At the r2SCAN ΔSCF on r2SCAN+rVV10 geometries level, an F atom (in a molecule with no bond to the surface; bonded to S; F-S 1.57 Å) of intact adsorbed SF4 on amorphous Al2O3 with a surface OH density of 7.2 nm⁻² (surface concentration Γ = 0.90 nm⁻²) (remark: not checked against measurements; one small patch, and a learned potential made the glass; the surface is metastable, as it has a lower form; partly dissociated, with a bond stretched by over 18%; at best metastable, as a reacted form is lower; less sure, as electrons probably drifted into a level that the hole pulls down) shows a F 1s XPS chemical shift with respect to the F atom of gas-phase SF4 that is bound to S and lies 1.66 Å from its non-hydrogen neighbour of 1.20 eV and a final-state (screening) part of the F 1s shift (relative to F bonded to S in gaseous SF4, 1.66 Å from its heavy neighbour) of -1.17 eV.

According to ωB97M(2) with measured sublimation enthalpies, the reaction 1/2 [RhCl(CO)2]2(g) → Rh(s) + 2 CO(g) + Cl(g) (remark: the same calculation in ωB97M-V missed its lab check) has a ΔH(298 K) of reaction of 3.34 eV.

According to RPBE on rescaled rev-vdW-DF2 geometries, Ga_Al in RhAl(110) (Al/Rh-terminated, site depth 4.3 Å) (remark: the same calculation in rev-vdW-DF2 missed its lab check on pure metals) has an energy change on replacing one aluminum atom with gallium drawn from gaseous GaH3 less 3/2 H2, the removed atom going to solid aluminum of -0.30 eV.

At the CCSD(T)//ωB97X-D3(BJ) level, the gas-phase ion-pair formation e⁻ + Se(SiH3)2 → Se(SiH3)⁻ + SiH3⁺ + e⁻ (remark: not checked against measurements) shows a thermochemical threshold at 0 K of 8.67 eV.

At the LAK with a full core hole on r2SCAN geometries level, an O atom (neighbours Ga at 1.86 Å (which has 5 O), Ga at 1.88 Å (6 O), In at 2.07 Å (4 O); 3.52 Å from the defect) at an O vacancy (charge 0; the missing O was bonded to 1 In and 3 Ga; nearest metals In at 1.5 Å, Ga at 1.6 Å, Ga at 2.7 Å, Ga at 2.7 Å and Ga at 3.1 Å) in a-InGaO (In:Ga = 1:1) (remark: such values missed their lab check; a learned potential made the glass; includes a lasting rearrangement of the glass) shows an O K-edge XAS onset shift vs. the same atom in the defect-free structure of 0.20 eV and a centre-of-gravity shift of the O K-edge absorption spectrum with respect to the same atom in the defect-free cell of 0.15 eV.

At the BEEF-vdW on rescaled rev-vdW-DF2 geometries level, an interstitial F atom beneath the CoSi2(111) surface with Si termination (areal fluorine concentration 2.0 nm⁻², lowest-energy configuration with the atom 2.58–5.16 Å below the surface) (remark: the same calculation in rev-vdW-DF2 missed its lab check on pure metals; the thin clean slab is slightly more stable with its upper planes slid) shows an energy of absorption per F atom from HF gas, releasing ½ H2 gas (negative for exothermic uptake) of 2.71 eV and an E − E(F on surface) of 3.89 eV.

According to r²SCAN, the I3 (T2) fault on the (0001) plane of Si (space group No. 194) (with a periodicity of 51 Å) (remark: not checked against measurements; a shift away from the gap comes only from the repetition) has a calculated bandgap narrowing of -0.022 eV, a valence band maximum relative to that of the perfect crystal of -0.020 eV and a CBM shift relative to the perfect crystal of 0.002 eV.

According to r²SCAN, a Ga atom (neighbours O at 1.84, 1.85, 1.85 and 1.89 Å; nearest metal Ga at 3.14 Å; 2.69 Å from the defect) at interstitial H (charge 0; as H on metal; nearest metals Zn at 1.7 Å, Zn at 2.3 Å, In at 2.7 Å, Ga at 2.7 Å and Zn at 3.0 Å) in amorphous oxide with a metal composition of In:Ga:Zn = 1:1:2 (remark: a learned potential made the glass; this method's Ga and In couplings were 30 to 70% too small in two measured radicals; the isotropic part lacks core polarization; this form is never the stable one in HSE06) has a ⁶⁹Ga isotropic HFC constant of -25.7 MHz, a principal ⁶⁹Ga hyperfine coupling constant of smallest magnitude of -25.1 MHz, a ⁶⁹Ga hyperfine coupling A_yy (intermediate-magnitude principal value) of -25.8 MHz and a ⁶⁹Ga hyperfine principal value (largest in magnitude) of -26.0 MHz.

At the rev-vdW-DF2//r2SCAN+rVV10 level, the reaction Ga* + 3 HCl(g) + 2 CO(g) → Ga vacancy holding 3 H + GaCl3(CO)2(g) at a top Ga atom (originally bonded to 3 O) on clean β-Ga2O3(010) (1.37 nm² slab cell) (remark: not checked against measurements; the surface is metastable, as it has a lower form) shows an overall reaction energy per removed atom of -4.17 eV.

At the dielectric-dependent range-separated hybrid r2SCAN level, Mo-for-B substitution in a suspended h-BN monolayer (remark: the electrons may not be bound; the conduction band edge is a weakly bound state; such values missed their lab check) shows a (0/−1) CTL below the CBM of 1.39 eV.

At the r2SCAN + T-matrix and Boltzmann transport level, Sb_Zn in ZnO (defect charge +1, conc. 1E20 cm-3, w/o free-carrier scattering, directional avg.) (remark: this method missed its lab check on dopants that give free carriers; the defect's scattering is probably a little low) shows a 200 K lattice thermal conductivity of 29.0 W/m-K, a 400 K lattice thermal conductivity of 17.8 W/m-K and a 600 K lattice thermal conductivity of 12.5 W/m-K.

At the ωB97M-V//ωB97X-D3(BJ) level, the gas-phase dissociation PtHMe3⁺ → PtHMe2⁺ + CH3 (remark: not checked against measurements) shows a ΔE_diss(0 K) of 0.95 eV.

At the HSE06 on r2SCAN geometries level, a Ga atom (bonded to 4 O; 3.24 Å from the defect) at an O vacancy holding one H (charge -1; as H on metal; the missing O was bonded to 1 Ga and 2 Zn; nearest metals Zn at 2.0 Å, Zn at 2.0 Å, Ga at 2.1 Å, In at 2.6 Å and Ga at 3.3 Å) in amorphous oxide with a metal composition of In:Ga:Zn = 5:1:3 (remark: such values missed their lab check; a learned potential made the glass; metals trap two of the electrons, and in HSE06 such forms are almost never as stable as charge +1) shows a nuclear quadrupole coupling constant C_Q of ⁷¹Ga of -10.0 MHz.

At the r²SCAN level, a self-supporting film (orientation (110), thickness 1.77 nm) of Cu (space group No. 225) (decomposed using atomic-sphere projections, conduction along [1-10] at 300 K, film of 14 atomic planes) shows a layer-resolved ballistic conductance fraction (layer 1 from the top) of 6.9 %, a layer-resolved ballistic conductance fraction (layer 2 from the top) of 7.1 %, a layer-resolved ballistic conductance fraction (layer 3 from the top) of 7.1 %, a layer-resolved ballistic conductance fraction (layer 4 from the top) of 6.9 %, a layer-resolved ballistic conductance fraction (layer 5 from the top) of 7.4 % and a layer-resolved ballistic conductance fraction (layer 6 from the top) of 7.1 %.

According to r2SCAN-D4/SMD//B3LYP-D4, Si–N bond cleavage by HF together with H3O⁺ in the silicon nitride cluster model Si(NH2)3-N(SiH3)2 in aqueous solution (3 additional explicit water molecules, 1 M preassociated etchant, associative pathway) (remark: this method missed its lab check; in ωB97M-V/SMD it lies below a neighboring minimum, so is no barrier from that side) has a G(TS2, 2 H transfers) − G(separated reactants) at 25 °C of -47.4 kJ/mol and a G_rel of the 3rd TS (H transfer, T = 25 °C, zero at separated reactants) of -91.9 kJ/mol.

At the ωB97M-V//ωB97X-D3(BJ) level, the gas-phase dissociative ionization e⁻ + TiH(NHMe)3 → Ti(NHMe)3⁺ + H + 2 e⁻ (remark: not checked against measurements) shows a thermochemical threshold at 0 K of 8.61 eV.

At the rev-vdW-DF2 level, the reaction Mo(Cp)* + O* → Mo* + cyclo[CH(O)CHCHCHCH]* on Mo(110) (remark: this method puts whole depositions too far uphill) shows a Δ_rE for separately adsorbed species of 1.60 eV.

According to RPBE on r2SCAN+rVV10 geometries, Ta/1H-MoS2 free-standing monolayer with a four-S vacancy cluster made of two adjacent empty columns (one Ta atom) (remark: the same calculation in r2SCAN+rVV10 missed its lab check; a lower state that displaces an atom of the sheet isn't counted) has an E_ads at the most favorable site, referenced to the isolated atom, positive for binding of 6.44 eV and an energy of the lowest-energy site referenced to the adatom on the pristine sheet of -4.13 eV.

At the GGA-PBEsol level, Mo6 cluster on freestanding monolayer MoS2 with one in 16 top S atoms missing (unreacted with the surface) (remark: the same calculation in r2SCAN+rVV10 missed its lab check; the flat form isn't level) shows an energy of the heaped or upright form less the flat-lying form of -0.98 eV.

At the GGA-PBEsol level, LaRu3Si2 (space group No. 191) (r2SCAN-optimized geometry) shows a ρλ along the a axis at constant λ of 42.8 ×10⁻¹⁶ Ω m², a resistivity–mean free path product for transport along c, constant-λ approximation of 19.4 ×10⁻¹⁶ Ω m² and a ρ·λ (constant-MFP model, with ρ taken as 3/Tr σ) of 30.5 ×10⁻¹⁶ Ω m².

According to r²SCAN, rock salt Al0.83Sc0.17N with Lu on 12.5% of the cation sites (stress-free, one quasi-random Al34Sc8Lu6N48 cell) (remark: the same calculation in r2SCAN+rVV10 missed its lab check) has an E − E_wz of 240.0 meV per formula unit.

According to PBE0-D3(BJ)//ωB97X-D3(BJ), the gas-phase dissociative ionization e⁻ + IrCp(CO)(CNMe) → Ir(CO)(CNMe)⁺ + Cp + 2 e⁻ (CNMe: methyl isocyanide) (remark: not checked against measurements; a ground state's spin is unsure) has a thermochemical threshold at 0 K of 11.32 eV.

According to HSE06 on r2SCAN geometries, an O atom (bonded to 1 In and 2 Ga; 2.57 Å from the defect) at an O vacancy (charge 0; the missing O was bonded to 3 In and 1 Ga; nearest metals In at 1.8 Å, In at 2.0 Å, In at 2.2 Å, Ga at 2.4 Å and Ga at 3.3 Å) in InGaZnO4 with an amorphous structure (remark: such values missed their lab check; a learned potential made the glass) has a nuclear quadrupole coupling constant C_Q of ¹⁷O of 6.65 MHz.

According to r2SCAN ΔSCF on r2SCAN+rVV10 geometries, a C atom (bonded to 3 H and C; one of 3 alike) of gaseous triethylphosphine (PEt3) (isolated molecular species) has a binding energy E_b of the carbon 1s level with respect to the vacuum level on a scale anchored to one measured peak of 290.49 eV, a shift in C 1s core ionisation energy relative to carbon attached to 4 H in CH4 gas of -0.35 eV, an initial-state contribution to the carbon 1s chemical shift from carbon with 4 bonded hydrogen neighbours in CH4 vapour of 0.38 eV and a C 1s final-state shift (screening part only) vs. C bonded to 4 H in CH4(g) of -0.73 eV.

According to r²SCAN, a Zn atom (bonded to 4 O; 3.21 Å from the defect) at an O vacancy (charge +2; the missing O was bonded to 4 Zn; nearest metals Zn at 2.4 Å, Zn at 2.5 Å, Zn at 2.5 Å, Zn at 2.6 Å and Zn at 2.8 Å) in amorphous In-Zn oxide (In:Zn = 1:3) (remark: such values missed their lab check; a learned potential made the glass; the sign means little, as η is near 1) has a ⁶⁷Zn NMR quadrupolar coupling parameter C_Q of -12.7 MHz and an electric field gradient asymmetry parameter of 0.91.

According to PBEsol ΔSCF on r2SCAN+rVV10 geometries, a C atom (bonded to 2 H, O and C; one of 5 alike) of intact adsorbed Nb(OEt)5 on SiO2(101) (α-cristobalite, single SiOH: 4.9 nm⁻²) (surface concentration Γ = 0.61 nm⁻²) (remark: not checked against measurements) has a core-level C 1s binding-energy shift (relative to C bonded to 2 H, O and C in gaseous Nb(OEt)5) of -0.20 eV.

At the ωB97M-V//ωB97X-D3(BJ) (ωB97X-V for some structures) level, the gas-phase reaction MoOCl4 + B(OH)(OSiH3)2 → Mo(OB(OSiH3)2)(OH)Cl4 (second reactant: a molecular model of boron's hydroxyl; surface modeled: silica) (remark: not checked against measurements) shows an enthalpy of the singlet transition state relative to the separated reactants at 298 K of 124.7 kJ/mol.

At the r2SCAN-D4//ωB97X-D3(BJ) level, the gas-phase dissociative ionization e⁻ + tBuF → tBu + F⁺ + 2 e⁻ (parent molecule: tert-butyl fluoride) shows a thermochemical threshold at 0 K of 22.27 eV.

According to r2SCAN ΔSCF on r2SCAN+rVV10 geometries, a C atom (in C5H13O2Si; bonded to 3 H and O; 2.1 Å above the adsorbate-free surface's top heavy atom) of the adsorbed product of the step N-H* + Si(nPr)(OMe)3 → N-Si(nPr)(OMe)2* + MeOH on β-Si3N4 (0001) with surface densities of 6.0 nm⁻² for NH2 and 6.0 nm⁻² for NH (surface concentration Γ = 0.67 nm⁻²) (remark: not checked against measurements; the product may have lower forms) has a core-level C 1s binding-energy shift (relative to C bonded to 3 H and O in gaseous Si(nPr)(OMe)3) of -1.66 eV, an initial-state part of the C 1s shift (relative to C bonded to 3 H and O in gaseous Si(nPr)(OMe)3) of -0.59 eV and a final-state (screening) part of the C 1s shift (relative to C bonded to 3 H and O in gaseous Si(nPr)(OMe)3) of -1.07 eV.

According to transition-state theory with Eckart tunneling on PBE0-D3(BJ)//ωB97X-D3(BJ), the gas-phase abstraction Ir(MeCp)(chd) + CH3 → Ir(cyclo[CH2CHCHCHCHCH])(MeCp) + CH4 (chd: 1,3-cyclohexadiene) (remark: not checked against measurements) has a log10 k at 100 °C (high-pressure limit, k in cm³ molecule⁻¹ s⁻¹) of -15.9, a log10 k at 200 °C (high-pressure limit, k in cm³ molecule⁻¹ s⁻¹) of -15.4, a log10 k at 300 °C (high-pressure limit, k in cm³ molecule⁻¹ s⁻¹) of -15.1 and a log10 k at 400 °C (high-pressure limit, k in cm³ molecule⁻¹ s⁻¹) of -14.8.

According to r²SCAN, C at the coincidence boundary between Ru (0001) and 3C-SiC (111) terminated by Si (1 solute per 0.76 nm², 4:3 surface unit cell match, twist angle 30°, SiC strain 1.4% and 1.4%) (remark: not checked against measurements; an idealized interface, with no sites tried inside the SiC; includes a transfer of charge that parted faces wouldn't have) has an energy to move a solute from an interstitial site in bulk Ru to the SiC fracture surface (negative if bound) of -0.90 eV.

According to r²SCAN, a Zn atom (bonded to 4 O; 2.76 Å from the defect) (the lower in coupling of 2 such) at an O vacancy holding two H (charge +2; as one H on metal and a hydroxyl; the missing O was bonded to 2 In and 2 Zn; nearest metals In at 2.0 Å, Zn at 2.1 Å, In at 2.7 Å, Zn at 3.3 Å and Zn at 3.4 Å) in a-InZnO (In:Zn = 2:1) (remark: such values missed their lab check; a learned potential made the glass) has a ⁶⁷Zn NMR quadrupolar coupling parameter C_Q of -32.0 MHz and an electric field gradient asymmetry parameter of 0.21.